formula & case & functional & remark & O 1s chemical shift in binding energy, referenced to the average of all O sites in the defect-free film [eV] \\
\hline
amorphous InGaZnO4 (cooled at 270 K/ps) & O atom (neighbours Ga at 1.87 Å (which has 5 O), In at 2.05 Å (5 O), In at 2.14 Å (6 O); 1.94 Å from the defect) at an O vacancy (charge +2; the missing O was bonded to 3 In; nearest metals In at 2.3 Å, In at 2.5 Å, In at 2.7 Å, In at 3.2 Å and Ga at 3.5 Å) & LAK ΔSCF on r2SCAN geometries & not checked against measurements; a learned potential made the glass; without the cell's charged background, about 0.2 eV higher per unit of positive charge & -0.63 \\